LuPtC2 (P4/nmm, #129) / HSE06 / lowest q = 0 optical phonon frequency ν_opt (minus sign if imaginary) -132.6 cm^-1
V4AuAlC2 (P-6m2) / MACE-MPA-0 (machine-learned potential) / lowest q = 0 optical phonon frequency ν_opt (minus sign if imaginary) 62.18 cm^-1